Task: estimate the r2SCAN result for ZnGeP2 in R3m.
Answer: near-Fermi-level density of states (DOS, window half-width ≈ 0.2 eV) 0.082 states/eV per atom

Task: estimate the SevenNet-l3i5 (machine-learned potential) result for Ni5Ag4 in I4/m.
Answer: ΔE$_f$ 0.26 eV per atom

Q: What does PBEsol give for GaTa$_2$ in I4/mmm, No. 139?
A: The V/N is 16.7 Å^3/atom.

Task: estimate the v2-sregTM result for CV$_2$ in P$\bar{3}$m1, No. 164 (-1% biaxial strain in the (11-20) plane) (remark: doubtful: the average over energy may be far from the value at the Fermi level itself, and can even change the other way).
Answer: near-Fermi-level density of states (DOS, window half-width ≈ 0.2 eV) 0.453 states/eV per atom

Task: estimate the v2-sregTM result for Pt$_3$VSe$_4$Te$_4$ in P3m1, No. 156 (no spin).
Answer: near-Fermi-level density of states (DOS, window half-width ≈ 0.4 eV) 0.493 states/eV per atom

Q: What does PET-MAD-S 1.6 (machine-learned potential) give for Sn$_4$GaZn$_3$Sr$_2$ in P$\bar{4}$m2, No. 115?
A: The V/N is 24.8 Å^3/atom.

Q: What does HSE06 give for Na4LiI5 in R-3m (-2% biaxial strain in the (11-20) plane)?
A: The calculated energy gap is 4.67 eV.

Task: estimate the r2SCAN result for PdCo$_5$ in P$\bar{3}$m1, No. 164 (on the lattice of Ir5Pd).
Answer: near-Fermi-level density of states (DOS, window half-width ≈ 0.2 eV) 1.028 states/eV per atom, near-E$_F$ spin polarization -70.32 % and max. atomic spin moment m$_s$ 2.104 μ_B

Q: What does MACE-MPA-0 (machine-learned potential) give for Ag$_2$BaO$_2$ in I4$_1$/amd, No. 141?
A: The ΔE$_f$ is -1.23 eV per atom.

Q: What does r2SCANh give for C$_4$H$_9$NO$_2$Se in P$\bar{1}$, No. 2?
A: The calculated E$_g$ (direct) is 5.133 eV.

Task: estimate the PBEsol result for ReW$_8$ in I4/mmm, No. 139.
Answer: density ρ 19.64 g/cm³, average nearest-neighbor distance 2.721 angstrom, lattice parameter a 9.439 angstrom, c-axis length 3.146 angstrom and mean radius of the first coordination shell around the tungsten site 2.840 angstrom

Q: What does OFR2 give for Co$_6$PtMo in P4/mmm, No. 123?
A: The magnetic moment is 0.83 Bohr magnetons per atom.

Q: What does rev-vdW-DF2 give for SnNi$_{10}$SiSe$_4$ in Cmmm, No. 65 (-1.6% uniaxial strain along [001])?
A: The near-Fermi-level density of states (DOS, window half-width ≈ 0.4 eV) is 0.605 states/eV per atom, the E$_{strain}$ is 1.569 meV per atom and the uniaxial stress (tension positive) is -2.264 GPa.

Q: What does r2SCAN+D3(BJ) give for TaZr$_2$HfSe$_8$ in P2/m, No. 10?
A: The minimum distance from Se to its nearest neighbors is 2.606 angstrom and the longest Se–neighbour distance in the first coordination sphere is 2.700 angstrom.

Task: estimate the HSE06 result for Ti$_2$In$_2$O$_7$ in C2/m, No. 12.
Answer: lattice parameter a 6.471 angstrom, lattice constant b 9.079 angstrom, c-axis length 5.204 angstrom, density ρ 4.834 g/cm³, average nearest-neighbor distance 1.877 angstrom and β angle of the conventional unit cell 100.7 °

Q: What does rev-vdW-DF2 give for ordered W$_{0.5}$Mo$_{0.5}$Te$_2$ in Amm2, No. 38?
A: The ΔE$_f$ is -0.14 eV per atom.

Task: estimate the r2SCAN result for Mg2Cd5Te7 in R3m (+2.25% biaxial strain in the (0001) plane).
Answer: V/N 35.8 Å^3/atom

Task: estimate the SevenNet-l3i5 (machine-learned potential) result for Pd$_4$Sr$_2$As$_3$ in I$\bar{4}$m2, No. 119 (at 4 GPa).
Answer: V/N 20.5 Å^3/atom

Q: What does HSE06+D3(BJ) give for C$_{10}$H$_{24}$P$_2$O$_4$ in C2/m, No. 12 (-1% uniaxial strain along [001])?
A: The calculated E$_g$ (direct) is 5.088 eV.

Q: What does r2SCAN give for Zn$_3$MgS$_2$Te$_2$ in R3m, No. 160?
A: The V/N is 24.9 Å^3/atom.

Task: estimate the r2SCAN result for YSrF$_5$ in C2/c, No. 15.
Answer: hole eff. mass (directional harmonic avg.) 2.417 m_e

Q: What does EV93 give for SO2 in Aea2 (at 3 GPa)?
A: The calculated E$_g$ (direct) is 3.400 eV.

Q: What does rMGGAC give for GaRuCr in P3m1, No. 156 (remark: doubtful)?
A: The magnetic moment is 0.14 Bohr magnetons per atom.

Task: estimate the r2SCAN result for Al$_8$Ge in I4/mmm, No. 139.
Answer: lattice parameter a 8.618 angstrom, c-axis length 3.912 angstrom, density ρ 3.297 g/cm³ and average nearest-neighbor distance 2.797 angstrom